Computed values

* beta-gallium oxide, gallium-site vacancy next to sulfur on the oxygen site, with the Ga site 4-coordinated by O (⟨d⟩ = 1.84 Å) and the O site 3-coordinated by Ga (⟨d⟩ = 1.91 Å), net spin moment 0 μ_B at q = -1, 1 μ_B at q = -2, q = -1 metastable: r2SCAN meta-GGA (remark: the same atoms are lower as another defect; a lower electronic state was found; one charge is never the lowest (negative U); one vibration describes it poorly; from an extrapolated curve; such values missed their lab check) Huang Rhys factor (charge -2, from the geometry of charge -1) 74
* rutile GeO2 [P42/mnm], Fe on Ge's site, charge 0, spin 1, about D2h symmetry, nucleus: O with 3 Ge at 1.87 to 1.91 Å, 3.45 Å from the atom with the most spin, mean of 4 alike: PBEsol on HSE06 geometries isotropic ¹⁷O hyperfine coupling a -1.40 MHz, axial ¹⁷O hyperfine coupling b (A∥ = a + 2b) -0.42 MHz, quadrupole coupling eQVzz/h of ¹⁷O 7.72 MHz, net spin on the atom (in its Voronoi cell) 0.004 electrons
* hafnon (hafnium silicate), aluminum on the silicon site next to aluminum on the silicon site, charge -1, spin 1/2, about Cs symmetry, nucleus: Al with 4 O at 1.72 to 1.73 Å, part of the defect, 3.29 Å from the atom with the most spin: HSE06 hybrid DFT (remark: this charge is never the stable one; the isotropic part lacks core polarization) isotropic ²⁷Al hyperfine coupling a -3.17 MHz, axial ²⁷Al hyperfine coupling b (A∥ = a + 2b) 0.41 MHz
* gaseous Si(SiMe3)Cl3, name: trichloro(trimethylsilyl)silane: G0W0@ωB97X-D3(BJ)//ωB97X-D3(BJ) binding energy of occupied level 1 (counted from the highest, with levels of like energy grouped) 10.0 eV, binding energy of occupied level 2 (counted from the highest, with levels of like energy grouped) 11.5 eV, binding energy of occupied level 3 (counted from the highest, with levels of like energy grouped) 11.5 eV, binding energy of occupied level 4 (counted from the highest, with levels of like energy grouped) 11.9 eV, binding energy of occupied level 5 (counted from the highest, with levels of like energy grouped) 12.6 eV, binding energy of occupied level 6 (counted from the highest, with levels of like energy grouped) 13.2 eV
* amorphous Ni48Al12C40, melt-quenched: DFT (PBEsol) (remark: some light atoms bonded to each other; not fully relaxed; a learned potential made the glass) typical distance from Al to the nearest Al 3.04 Å, typical distance from Al to the nearest C 2.15 Å, typical distance from Al to the nearest Ni 2.39 Å, typical distance from C to the nearest C 1.38 Å, typical distance from C to the nearest Ni 1.90 Å, typical distance from Ni to the nearest Ni 2.43 Å
* Al(C2H5)3 adsorbed on Al-terminated D023-ZrAl3(110): r2SCAN+rVV10//rev-vdW-DF2 (remark: the same calculation in rev-vdW-DF2 missed its lab check; some starts fell apart, so it may be short-lived) adsorption energy (negative if bound) -1.54 eV, formation energy (against Al(s), CH4(g) and H2(g)) 3.34 eV
* ZrO2(-111) (monoclinic, fluorinated surface, 18.0 F/nm²), reaction Zr* + 4 F* + 2 N2H4(g) → Zr vacancy + ZrF4(N2H4)2(g) at a top Zr atom (originally bonded to 6 F; already out on the surface, 6.4 Å from its lattice site), 1.33 nm² cell of a rebuilt version of the surface: HSE06-D3(BJ)//r2SCAN+rVV10 (remark: not checked against measurements; the surface has many rebuilt forms, and lower ones may exist; the surface is metastable, as it has a lower form) overall reaction energy per atom removed 0.41 eV
* amorphous oxide with a metal composition of In:Ga:Zn = 5:1:6, Zn atom (neighbours O at 1.94, 1.98 and 2.03 Å; H at 1.74 Å; nearest metal Zn at 3.01 Å; 1.74 Å from the defect) at an O vacancy holding one H (charge +1; as H on metal; the missing O was bonded to 4 Zn; nearest metals Zn at 1.9 Å, Zn at 1.9 Å, Zn at 1.9 Å, Zn at 2.2 Å and Ga at 3.4 Å): HSE06 on r2SCAN geometries (remark: such values missed their lab check; a learned potential made the glass) quadrupole coupling C_Q of ⁶⁷Zn -13.0 MHz, field-gradient asymmetry η 0.43
* clean Rh(111), surface Rh atom (bonded to 9 Rh, and to C of the adsorbate; 0.1 Å above the adsorbate-free surface's top heavy atom; one of 5 alike) beside intact adsorbed dicobalt hexacarbonyl tert-butylacetylene, adsorption density 1.01 nm⁻²: r2SCAN ΔSCF on r2SCAN+rVV10 geometries (remark: its lab check passed, but had no case like this; partly dissociated, with a bond stretched by over 18%; at best metastable, as a reacted form is lower) core-level Rh 3d5/2 binding energy (from the Fermi level, calibrated to one measured line) 307.24 eV, core-level Rh 3d5/2 binding-energy shift (relative to the substrate's own line) 0.02 eV, initial-state part of the Rh 3d5/2 shift (relative to the substrate's own line) -0.26 eV, final-state (screening) part of the Rh 3d5/2 shift (relative to the substrate's own line) 0.28 eV
* reaction IrCp(CO)2* → IrCp(CO)* + CO* on Ir(211) precovered with 5.5 H per nm², in-plane cell area 1.82 nm²: harmonic transition-state theory on rev-vdW-DF2 (remark: this method missed its lab check on clean surfaces' barriers; an adsorbate's ring lies on the surface, and has nearly left its metal; may be too fast, as any rise to the separated fragments isn't counted) log10 of the forward rate constant in s⁻¹ (200 °C) 12.4, log10 of the forward rate constant in s⁻¹ (300 °C) 12.5, log10 of the forward rate constant in s⁻¹ (400 °C) 12.6
* reaction Al(acac)I* → Al(acac)* + I* on Al-terminated Ni2Al3(10-11), acac: acetylacetonate: harmonic transition-state theory on r2SCAN+rVV10//rev-vdW-DF2 (remark: the same calculation in rev-vdW-DF2 missed its lab check on barriers; the saddle is mainly another motion than the bond's breaking) log10 of the forward rate constant in s⁻¹ (200 °C) 7.4, log10 of the forward rate constant in s⁻¹ (300 °C) 8.4, log10 of the forward rate constant in s⁻¹ (400 °C) 9.1, log10 of the backward rate constant in s⁻¹ (300 °C, per site at unit coverages) 9.6
* TS3, aqueous H2O2 oxidation of Si-Sn in SiH2(OH)-SnH3 (SiGeSn cluster model), 3 further explicit waters, etchant at 1 mol/L, multistep oxidation; at this point: Sn-O forms, Si-Sn breaks, O-O breaks and H transfer: B3LYP-D4/C-PCM Si-Sn distance (bond to the leaving group) 2.711 Å, magnitude of the imaginary frequency 272 cm-1
* symmetrically dimerized bare diamond(100)(2×1) surface, Si atom (in C2H6ClSi; bonded to 2 C and Cl, and to C of the surface) of reacted SiMe3Cl (split into C2H6ClSi (on C) and CH3 (on C)), adsorption density 0.99 nm⁻²: r2SCAN+rVV10 (remark: other products may be lower) shortest bond length Si-C 1.86 Å, longest bond length Si-C 1.87 Å, bond length Si-Cl 2.09 Å, bond length Si-C (to the surface) 1.96 Å, height above the adsorbate-free surface's top heavy atom 2.0 Å
* Ga vacancy decorated with 3 H near the a-SiO2/a-InGaZnO4 heterointerface, 2.6 Å into the a-InGaZnO4 from interface 1: HISS (remark: one site in one model; the defect moves or rebonds away from this site; includes a wider rearrangement of the stack; not checked against measurements) binding energy (positive if bound) relative to 3 free H atoms (charge +2 before and after) 14.36 eV
* B1 SrO with 8 substitutional Ba on the Sr sublattice per 16-formula-unit supercell, P1, one SQS, σ_ij = 0, pseudocubic frame with a ≤ b ≤ c: r2SCAN+rVV10 (remark: not checked against measurements) lattice constant a 5.339 Å, lattice constant b 5.340 Å, lattice constant c 5.340 Å, volume per formula unit 38.06 Å³, largest deviation of a cell angle from 90° 0.2 degrees
* cubic (zinc-blende) ZnS(110) with a 1:1 H2S:top-layer Zn ratio, one third of the H2S split to SH + H, Si atom (in Cl5Si2; bonded to 3 Cl and Si) of the adsorbed product of the step S-H* + Si2Cl6 → S-Si(SiCl3)Cl2* + HCl (SiCl3 = trichlorosilyl), adsorption density 0.82 nm⁻²: r2SCAN on r2SCAN+rVV10 geometries (remark: the surface is metastable, as it has a lower form; the product may have lower forms) Bader charge of Si (ground state) 1.99 e, Bader charge of Si (with the core hole, counting its charge) 1.35 e, adsorbate's gain of Bader electrons with the core hole (which overstates the charge transfer) 0.18
* Q³ α-cristobalite SiO2(101) surface (4.9 SiOH nm⁻²), band of the antisymmetric N-C stretch of CH3 bonded to N (mixed with the rock of CH3 bonded to N; the lower in wavenumber of 2 such; one mode per cell) at the reacting site after the step O-H* + HfCp(NMe2)3 → O-Hf(C5H5)(NMe2)2* + HNMe2, in-plane cell area of 1.6 nm²: DFT (PBEsol) (remark: the product may have lower forms) mean length of the stretching bonds 1.463 Å
* Ta(CH3)2Cl2* + NH2* formation from Ta(CH3)2(NH2)Cl2* on the (10-11) plane of ε-TaN with a terminating N layer: harmonic transition-state theory on RPBE//rev-vdW-DF2 (remark: a bond is so stretched that an adsorbate may be little more than its pieces) log10 of the forward rate constant in s⁻¹ (200 °C) 11.9, log10 of the forward rate constant in s⁻¹ (300 °C) 12.1, log10 of the forward rate constant in s⁻¹ (400 °C) 12.3
* amorphous oxide of Ga and Zn in the atomic ratio 2:1, Ga atom (neighbours O at 1.85, 1.92, 1.93, 1.93 and 2.07 Å; nearest metal Ga at 2.88 Å; 2.37 Å from the defect) at interstitial H (charge +1; as a hydroxyl; nearest metals Zn at 2.4 Å, Ga at 2.4 Å, Ga at 2.5 Å, Zn at 2.6 Å and Ga at 2.7 Å): HSE06 on r2SCAN geometries (remark: such values missed their lab check; a learned potential made the glass) quadrupole coupling C_Q of ⁷¹Ga -10.8 MHz, field-gradient asymmetry η 0.80
* amorphous-phase La2O3, reaction La-O + H2O → La-OH + H-O of one molecule with one La-O bond, one typical site with d(La–O) = 2.34 Å, CN(attacked La) = 7 O, CN(leaving O) = 4 La, ∠La–O–La = 96°, 102° and 102° to this bond: PBE0-D3(BJ) on r2SCAN+rVV10 geometries (remark: barely checked against measurements; a learned potential made the glass; other bonds change too; probably about 0.2 eV too low, to judge by coupled cluster on molecules; the search is unsure in glasses with a metal; next to no barrier is left with zero-point energy; the attacked bond doesn't fully break) activation barrier (from the molecule's lowest state beside the bond) -0.02 eV
* cubic indium oxide, interstitial oxygen, q = -2, point group C3: PBEsol at r2SCAN's lattice mean distance from O to 4 In neighbours (for the defect's O, 80-site cell, one k-point) 2.156 Å
* Al-site Zr near the a-ZrO2/a-Al2O3 interface, layer: amorphous Al2O3, distance from interface 1: 1.0 Å, bonded atoms: 5 O: HISS (remark: one site in one model; shallow levels aren't counted) stable charge with the Fermi level at the VBM of amorphous ZrO2 1 e, stable charge with the Fermi level at the CBM of amorphous ZrO2 -1 e
* Si0.5Ge0.5(100)-(2×1), with one Cl on each dimer atom, surface Ge atom (bonded to 3 Ge, and to O of the adsorbate; 3.3 Å below the adsorbate-free surface's top heavy atom) beside reacted O3 (split into 2 × O (on Si) and O (on Ge and Si)), coverage 0.82 per nm²: r2SCAN+rVV10 (remark: one random arrangement of the alloy; other products may be lower) shortest bond length Ge-Ge 2.40 Å, longest bond length Ge-Ge 2.43 Å, bond length Ge-O (to the adsorbate) 1.79 Å
* hexagonal gallium nitride [P6_3mc], Cu_Ga at an a-type edge threading dislocation, Burgers vector 1/3⟨11-20⟩, line along [0001], glide plane (1-100), core structure: 8 ring, one defect per 10.4 Å of line: r2SCAN meta-GGA distance from Cu to its nearest atom (in the bulk, charge -1) 1.96 Å, Löwdin charge of Cu (in the bulk, charge -1) 1.23 e, Hirshfeld moment of Cu (in the bulk, charge -1) 0.62 μB
* Si-Si bond oxidation in an aqueous medium with HO2⁻ as the oxidant (silicon represented by a SiF3-SiH2OH cluster), stepwise oxidation mechanism, 3 additional explicit waters, etchant concentration 1 mol/L: DLPNO-CCSD(T)/CBS//B3LYP-D4 plus ωB97M-V/SMD solvation (remark: this method missed its lab check) Gibbs energy barrier at 25 °C (largest rise from the reactants or any minimum reached first, even off the path) 66.1 kJ/mol, log10 of the Eyring rate per bond in s⁻¹ (25 °C, 1 mol/L of etchant) 1.2
* c-silicon, substitutional tellurium next to substitutional sulfur, most stable geometry for each charge state: r2SCAN meta-GGA lowest principal value of the elastic dipole (positive if it expands the crystal) (charge 0) 5.0 eV, middle principal value of the elastic dipole (positive if it expands the crystal) (charge 0) 5.0 eV, highest principal value of the elastic dipole (positive if it expands the crystal) (charge 0) 8.9 eV
* one Al adatom at the A step of Hf(0001), the step with a square microfacet: RPBE (remark: the same calculation in r2SCAN+rVV10 missed its lab check on barriers; the program warned about an electronic state; the slab's magnetism may be an artefact) barrier for descending the step by a hop, from its upper edge 0.986 eV, barrier for descending the step by exchange, from its upper edge 0.439 eV
* β-silicon nitride [P6_3/m], mercury on the silicon site, charge +1, spin 3/2, about C1 symmetry, nucleus: N with 2 Si at 1.71 to 1.73 Å and 1 Hg at 2.06 Å, 3.45 Å from the atom with the most spin: r2SCAN on HSE06 geometries (remark: the ground state is unsure; in a test radical the isotropic part was over 25% off the all-electron value) isotropic ¹⁴N hyperfine coupling a 9.96 MHz, axial ¹⁴N hyperfine coupling b (A∥ = a + 2b) 6.85 MHz
* Ge diffusion along the coincidence interface of Cu(111) with Ta-terminated WC-type TaN(0001), matched at 4:3 surface cells, rotated by 30°, TaN strained by -0.6% and -0.6%: r2SCAN meta-GGA (remark: this method missed its lab check; an idealized interface) segregation energy from its most stable site in bulk Cu (negative if bound) -0.44 eV
* one-layer MoS2 bearing 2.9 added F atoms per nm², recoil ejection of MoF3S from the surface, surface-normal impulse toward the vacuum on all of MoF3S, linked to the slab by 1 Mo–S bond, its Mo located 1.57 Å below the uppermost atom, 1.40 nm² cell at 0 K: PBEsol on r2SCAN geometries (remark: not checked against measurements) frozen-atom removal energy (to take neutral MoF3S far away with every atom frozen) 2.28 eV
* O vacancy with added H near the interface of amorphous Al2O3 on β-Ga2O3(-201), 3.1 Å into the a-Al2O3 from interface 1: TASK (remark: one site in one model; the passivant doesn't stay bonded at the defect; includes a wider rearrangement of the stack; its depth differs with its charge; the same calculation in HSE06 missed its lab check) transition level above valence band of β-Ga2O3 (+3/+1) 2.50 eV
* cubic OsAl [Pm-3m], hafnium diffusion by exchange with a vacancy, at an Al lattice site with a paired Al vacancy, rich limits bounded by the pure elements or by spontaneously forming vacancies, no competing compounds included: RPBE on r2SCAN geometries (remark: the same calculation in r2SCAN missed its lab check; diffusion in real samples may be far faster) activation energy of diffusion with equilibrium vacancies (Os-rich) 5.87 eV, activation energy of diffusion with equilibrium vacancies (Al-rich) 6.59 eV